Simulation summary

| Crystal | Space group | Case | Theory | Remark | Result |
|---|---|---|---|---|---|
| wurtzite gallium(III) nitride | P6$_3$mc | ($\mathrm{Mn_{Ga}}$ + $\mathrm{S_{N}}$) complex, charge 0, spin 5/2, about Cs symmetry, nucleus: Mn with 3 N at 2.02 to 2.03 Å and 1 S at 2.33 Å, part of the defect and with the most spin | HSE | transition-metal guests' couplings missed their lab check; the orbital term is left out, and may be large | isotropic hyperfine constant a of ⁵⁵Mn -69.7 MHz; A$_{aniso}$(⁵⁵Mn) (A∥ = A$_{iso}$ + 2A_aniso) -3.37 MHz |
| isolated H adatom on siloxane-terminated α-quartz SiO$_2$(0001) | - | - | HSE06+D3(BJ)//r2SCAN+rVV10 | not checked against measurements | adsorption energy relative to the free atom (negative = bound) -0.034 eV |
| amorphous SiOₓ with x = 1.75 (modelled as Si40O70) | - | reaction Si-Si + H2 → Si-H + H-Si of one molecule with one Si-Si bond, lowest found in a search over such bonds | PBE0-D3(BJ) on r2SCAN+rVV10 geometries | the same calculation in r2SCAN+rVV10 missed its lab check on reaction energies; the glass is a bond-switching model | energy of the product minus that of the free molecule plus the empty glass -0.16 eV |
| 4H-SiC | P63mc | Ga on Si's site next to a vacancy of C, 4H polytype, charge +1, on the C site with 4 Si at 1.89 Å and the Si site with 4 C at 1.89 to 1.90 Å | r²SCAN | such values missed their lab check; the frozen core may make Si's shifts 10 to 20% too large | average initial-state Si 2p core-level shift (CLS, binding-energy scale) from pristine bulk for 2 atoms in the shell 2.5 Å from the defect center, lower in value of the shell's 2 environments 1.01 eV; Si 2p BE(defective) − BE(pristine), initial state only, single atom, higher-valued of 2 kinds of site at 2.5 Å from the defect centre 1.12 eV; initial-state Si 2p BE shift vs. the perfect crystal (avg. of 2 atoms, 3.7 Å from defect center) 0.16 eV; initial-state Si 2p BE shift vs. the perfect crystal (avg. of 2 atoms, 3.9 Å from defect center) 0.19 eV |